{"compound": "NaLaO(SO4)", "space_group": "P21/c", "method": "r2SCAN", "mean atomic volume [Å³ per atom]": 13.2}
{"compound": "ZnSc5Nb6O24", "space_group": "P1", "method": "r2SCAN", "mean atomic volume [Å³ per atom]": 11.6}